Computed values

## AsTeZn (Pmn2_1, No. 31)
LDA results
mean density of states in a window of roughly ±0.2 eV centred on EF: 0.390 states/eV per atom

## Al3CoNiRu (P4mm, No. 99), +2% biaxial strain in the (110) plane, other dimensions held
HSE03 results
mean density of states in a window of roughly ±0.2 eV centred on EF: 0.224 states/eV per atom
energy relative to the unstrained structure: 13.56 meV atom⁻¹
average in-plane stress (tensile positive): 8.501 GPa

## Nb2TaMo3 (P4mm)
HSE results
mean density of states in a window of roughly ±0.2 eV centred on EF: 0.520 states/eV per atom
Voigt–Reuss–Hill shear modulus: 80.38 GPa
aggregate Young's modulus Y (VRH): 216.3 GPa
elastic stiffness constant C11: 415.9 GPa
elastic stiffness constant C12: 158.4 GPa
elastic stiffness constant C13: 145.7 GPa

## AuGeIn2Sr (I4mm, No. 107), +0.5% uniaxial strain along [110]
LDA results
mean density of states in a window of roughly ±0.2 eV centred on EF: 0.248 states/eV per atom
energy relative to the unstrained structure: 0.159 meV atom⁻¹
uniaxial stress σ (positive in tension): 0.413 GPa

## Hf2S (P6_3/mmc, No. 194), +2.4% biaxial strain in the (10-10) plane
HSE results
remark: doubtful
mean density of states in a window of roughly ±0.2 eV centred on EF: 0.394 states/eV per atom

## MgTi2Rh3 (P4/mmm)
optB88-vdW results
mean density of states in a window of roughly ±0.2 eV centred on EF: 0.765 states/eV per atom

## L12 Ir3Ta (Pm-3m, No. 221)
GGA-PBEsol results
mean density of states in a window of roughly ±0.2 eV centred on EF: 0.359 states/eV per atom
average vF: 6.174 10⁵ m/s
Drude ħω_p (rms average over x, y and z): 5.404 eV
ρ0λ averaged over transport directions: 13.04 10⁻¹⁶ Ω m²

## MoNi5 (Cmmm, No. 65)
r²SCAN results
mean density of states in a window of roughly ±0.2 eV centred on EF: 0.876 states/eV per atom
Voigt–Reuss–Hill shear modulus: 102.0 GPa
aggregate Young's modulus Y (VRH): 268.0 GPa
Poisson's ratio νH in the Hill approximation: 0.313
polycrystalline longitudinal sound velocity: 6.247 km s⁻¹
speed of sound (shear waves, polycrystal): 3.256 km s⁻¹

## CoNiCuAl3 (P3m1), +0.8% biaxial strain in the (11-20) plane
GGA-PBEsol results
mean density of states in a window of roughly ±0.2 eV centred on EF: 0.419 states/eV per atom
Drude ħω_p (rms average over x, y and z): 4.956 eV
ρ0λ averaged over transport directions: 11.58 10⁻¹⁶ Ω m²
energy relative to the unstrained structure: 1.530 meV atom⁻¹
average in-plane stress (tensile positive): 2.512 GPa

## Ti2Ir (I4/mmm)
GGA-PBEsol results
mean density of states in a window of roughly ±0.2 eV centred on EF: 0.413 states/eV per atom
average vF: 4.649 10⁵ m/s
Voigt–Reuss–Hill shear modulus: 104.1 GPa
aggregate Young's modulus Y (VRH): 265.5 GPa
elastic stiffness constant C11: 323.6 GPa
elastic stiffness constant C12: 134.8 GPa

## GeLu2Rh3 (R-3m, No. 166)
r²SCAN+SOC results
mean density of states in a window of roughly ±0.2 eV centred on EF: 0.544 states/eV per atom

## MoWAl4 (Cmmm)
HSE results
mean density of states in a window of roughly ±0.2 eV centred on EF: 0.654 states/eV per atom

## Au4Mg2Rh (I4/mmm, No. 139)
r²SCAN+rVV10 results
mean density of states in a window of roughly ±0.2 eV centred on EF: 0.318 states/eV per atom

## MgNiCu (Imma)
TM results
mean density of states in a window of roughly ±0.2 eV centred on EF: 0.566 states/eV per atom

## CaCuO2 (P4/mmm, No. 123)
WC results
mean density of states in a window of roughly ±0.2 eV centred on EF: 0.175 states/eV per atom
average vF: 6.725 10⁵ m/s

## CoNi2Si3Zr3 (P-62m, No. 189)
HSE results
mean density of states in a window of roughly ±0.2 eV centred on EF: 0.455 states/eV per atom

## CuO (P4_2/mmc, No. 131), +3% biaxial strain in the (100) plane
GGA-PBEsol results
mean density of states in a window of roughly ±0.2 eV centred on EF: 0.567 states/eV per atom
average vF: 2.903 10⁵ m/s
energy relative to the unstrained structure: 17.99 meV atom⁻¹
average in-plane stress (tensile positive): 8.787 GPa

## Ag2BaSrZn2 (P-3m1, No. 164)
MS-B86bl results
remark: doubtful
mean density of states in a window of roughly ±0.2 eV centred on EF: 0.630 states/eV per atom

## ScCo3B2 (P6/mmm), +1% uniaxial strain along [11-20]
WC results
mean density of states in a window of roughly ±0.2 eV centred on EF: 0.513 states/eV per atom

## TiMoSSe3 (P3m1)
LDA results
mean density of states in a window of roughly ±0.2 eV centred on EF: 0.309 states/eV per atom
Voigt–Reuss–Hill shear modulus: 26.75 GPa
aggregate Young's modulus Y (VRH): 68.57 GPa
elastic stiffness constant C11: 167.7 GPa
elastic stiffness constant C12: 52.45 GPa
elastic stiffness constant C13: 17.26 GPa

## GaIn2Te3 (P-3m1, No. 164), -1% biaxial strain in the (0001) plane
GGA-PBEsol results
mean density of states in a window of roughly ±0.2 eV centred on EF: 0.382 states/eV per atom
Drude ħω_p (rms average over x, y and z): 6.140 eV
intraband plasma frequency ωp (E ∥ ab): 6.144 eV
ρ0λ averaged over transport directions: 13.13 10⁻¹⁶ Ω m²
ρ0λ within the basal plane: 13.05 10⁻¹⁶ Ω m²
c-axis resistivity scaling figure of merit (ρ0λ): 13.29 10⁻¹⁶ Ω m²

## TiAu (P4/mmm)
AM05 results
mean density of states in a window of roughly ±0.2 eV centred on EF: 1.200 states/eV per atom
average vF: 4.335 10⁵ m/s
Drude ħω_p (rms average over x, y and z): 6.690 eV
intraband plasma frequency ωp (E ∥ ab): 7.080 eV
c-axis Drude plasma frequency: 5.831 eV
ρ0λ averaged over transport directions: 5.562 10⁻¹⁶ Ω m²

## IrCo7 (Fm-3m), on the lattice of IrRh7
LDA (VWN) results
mean density of states in a window of roughly ±0.2 eV centred on EF: 1.487 states/eV per atom
near-EF spin polarization: -71.72 %
highest spin moment of any atom: 1.935 Bohr magnetons

## Nb2W (I4/mmm, No. 139)
LDA results
mean density of states in a window of roughly ±0.2 eV centred on EF: 0.893 states/eV per atom
average vF: 5.634 10⁵ m/s

## Ti4AuZnC2 (P-6m2)
r²SCAN results
remark: doubtful: the average over energy may be far from the value at the Fermi level itself, and can even change the other way
mean density of states in a window of roughly ±0.2 eV centred on EF: 0.623 states/eV per atom

## Fe2NiW (P4/mmm, No. 123), at 2.5 GPa
TASK results
remark: doubtful
mean density of states in a window of roughly ±0.2 eV centred on EF: 0.659 states/eV per atom
average vF: 3.317 10⁵ m/s
near-EF spin polarization: -0.90 %
highest spin moment of any atom: 2.034 Bohr magnetons

## Nb4Rh (I4/m, No. 87)
r²SCAN+SOC results
mean density of states in a window of roughly ±0.2 eV centred on EF: 0.679 states/eV per atom

## SeTe3TiZr (P3m1, No. 156), on the lattice of TiMoSeTe3
r²SCAN+rVV10 results
mean density of states in a window of roughly ±0.2 eV centred on EF: 0.395 states/eV per atom

## SiTa2 (P-3m1, No. 164), -3% biaxial strain in the (10-10) plane
mBEEF results
mean density of states in a window of roughly ±0.2 eV centred on EF: 0.393 states/eV per atom
average vF: 5.663 10⁵ m/s
energy relative to the unstrained structure: 13.23 meV atom⁻¹
average in-plane stress (tensile positive): -4.776 GPa

## bcc Ta
GGA-PBEsol results
mean density of states in a window of roughly ±0.2 eV centred on EF: 1.330 states/eV per atom
average vF: 6.051 10⁵ m/s
Drude ħω_p (rms average over x, y and z): 9.104 eV
ρ0λ averaged over transport directions: 4.128 10⁻¹⁶ Ω m²
measured: plasma energy 6.2 eV

## CoNiAgIr (Pmm2), +1% uniaxial strain along [010]
MS-PBEl results
mean density of states in a window of roughly ±0.2 eV centred on EF: 0.864 states/eV per atom
average vF: 3.248 10⁵ m/s
near-EF spin polarization: -35.47 %
highest spin moment of any atom: 2.063 Bohr magnetons
energy relative to the unstrained structure: 0.620 meV atom⁻¹
uniaxial stress σ (positive in tension): 1.937 GPa

## NiRhF6 (R-3)
GGA-PBEsol results
mean density of states in a window of roughly ±0.2 eV centred on EF: 0.768 states/eV per atom
near-EF spin polarization: -59.42 %
highest spin moment of any atom: 1.744 Bohr magnetons